First-principles data

| Formula | Space group | System | Functional | Remark | Result | experiment |
|---|---|---|---|---|---|---|
| BiNbO4 | P63 | - | r²SCAN | - | theoretical density 5.48 g/cm^3; energy relative to competing phases 170 meV atom⁻¹; atomisation energy per atom 5.48 eV atom⁻¹ | BiNbO4 (phase not stated): density = 7.297 g/cm³ (from XRD lattice parameters) |
| LaMnNi2 | P4/mmm | - | r²SCAN | - | theoretical bandgap energy 0.00 eV | - |
| Ca2MnV3O6 | C2/m | - | r²SCAN | the magnetic order is undecided | maximum local magnetic moment 4.14 Bohr magnetons; magnetic polarization J 0.18 T; ferromagnetic stabilization energy relative to the lowest competing magnetic order -197 meV per magnetic atom | - |
| AgCu2SbO4 | P2/c | - | r2SCAN+rVV10 | - | heat of formation -0.88 eV atom⁻¹ | - |
| β-NaFeO2 | - | (320) surface | r²SCAN | may be polar | surface energy per unit area 1.11 J m⁻² | - |
| Tl2Ba2GeSe5 | P-1 | - | r²SCAN | - | theoretical density 5.96 g/cm^3; energy relative to competing phases 8 meV atom⁻¹; atomisation energy per atom 3.72 eV atom⁻¹ | - |
| CuZr2N3 | P63/mmc | (21-30) surface | r²SCAN | - | surface energy per unit area 1.62 J m⁻² | - |
| ScNi4P2 | Cmmm | (010) surface, no spin | r²SCAN | - | surface energy per unit area 1.34 J m⁻² | - |